Calculated properties

PbCdSnS3 (space group P3m1), (11-20) surface, thickness t = 4.0 Å
functional: r²SCAN+rVV10
electron affinity: 3.08 eV

TlCdSb, slab cut parallel to the (010) plane, ~10 Å thick
functional: optPBE-vdW
electron affinity: 3.96 eV

Pt5Se9Te (space group Cm), two-dimensional structure, number of layers: 1
functional: LDA
remark: doubtful
electron affinity: 4.59 eV

orthorhombic LaYO3, (100) surface, thickness t = 6.0 Å
functional: HISS
electron affinity: 1.75 eV

GaVO4 (space group C2/m), (001) surface, 6.2 Å film
functional: r²SCAN+D3(BJ)-ATM
electron affinity: 4.60 eV

AgCd2GaSe4 (space group Cm), (010) surface, thickness t = 10.4 Å
functional: TM
electron affinity: 4.32 eV

BaTa2O6 (space group P-31m), (11-20) surface, thickness t = 5.3 Å
functional: PBEsol
electron affinity: 2.09 eV

trirutile-type MgBi2O6, (001) surface, thickness t = 9.8 Å
functional: MVS
electron affinity: 6.01 eV

Ga5P4Sb (space group I-4), (100) surface, 8.8 Å film
functional: HSE12s+SOC
electron affinity: 3.47 eV

Fr2ThI6 (space group P-3m1), (10-10) surface, thickness t = 14.5 Å
functional: HSE06
electron affinity: 2.08 eV

InGaPAs (space group Pmm2), (010) surface, 18.3 Å film
functional: PBEsol
electron affinity: 4.34 eV

MgVO3 (space group Cmcm), (010) surface, thickness t = 20.3 Å
functional: HSE06
electron affinity: 3.07 eV

Ag2HfCl6, two-dimensional structure
functional: HISS
electron affinity: 3.63 eV

KAuCl2 (space group C2/m), (100) surface, thickness t = 16.3 Å
functional: PBEsol
electron affinity: 2.81 eV

Sr2ScO3F (space group P4/nmm), (100) surface, 10.1 Å film
functional: PBEsol
electron affinity: 1.26 eV

Ba2Si (space group Pnma), (001) surface, thickness t = 5.0 Å
functional: HSE12s
electron affinity: 1.72 eV